| crystal | case | functional | remark | Bader charge of the attacked Zn [e] | Bader charge of the leaving O [e] |
|---|---|---|---|---|---|
| glassy Zn2SiO4 | reaction Zn-O + H2 → Zn-H + H-O of one molecule with one Zn-O bond, at one 1.87 Å bond picked as typical, with the attacked Zn bonded to 4 O, and the leaving O to 1 Si and 2 Zn at angles of 111° and 127° to the bond, before the molecule comes | r²SCAN+rVV10 | a learned potential made the glass | 1.36 | -1.45 |